DFT results

formula & symmetry & functional & remark & E$_{form}$ [eV per atom] & measured \\
\hline
L12 MnNi$_3$ & - & DFT-r2SCAN & - & -0.2 & - \\
monoclinic Pt$_3$NiGe$_2$Si$_2$ & Pm, No. 6 & SevenNet-0 (machine-learned potential) & - & -0.6 & - \\
Cu2Mn2AsBi & P4mm & PW91 & doubtful: it includes the strain energy of another functional's geometry & 0.2 & - \\
hexagonal NbW$_2$CN$_2$ & P-6m2, No. 187 & DFT-PBEsol & - & -0.7 & - \\
trigonal Zr$_{10}$Ge$_7$ & P-31m, No. 162 & DFT-PBEsol & - & -0.9 & - \\
PtS-type PtO & - & DFT (LDA) & doubtful: it includes the strain energy of another functional's geometry & -0.5 & formation enthalpy -71.6 kJ/mol (298 K) \\
orthorhombic Y$_3$Cr$_2$Si$_3$ & Cmcm, No. 63 & DFT-PBE & - & -0.5 & - \\
In3AlAs4 & Cc & DFT-PBE & - & -0.3 & - \\